First-principles data

| formula | case | functional | remark | binding energy of occupied level 1, counted from the highest, with levels of like energy grouped [eV] | binding energy of occupied level 2, counted from the highest, with levels of like energy grouped [eV] | binding energy of occupied level 3, counted from the highest, with levels of like energy grouped [eV] | binding energy of occupied level 4, counted from the highest, with levels of like energy grouped [eV] | binding energy of occupied level 5, counted from the highest, with levels of like energy grouped [eV] | binding energy of occupied level 6, counted from the highest, with levels of like energy grouped [eV] |
|---|---|---|---|---|---|---|---|---|---|
| gaseous Pd(NH2)(hfac) | name: amido(hexafluoroacetylacetonato)palladium | G0W0@ωB97X-D3(BJ)//ωB97X-D3(BJ) | not checked against measurements | 9.5 | 9.7 | 10.0 | 10.7 | 11.2 | 12.0 |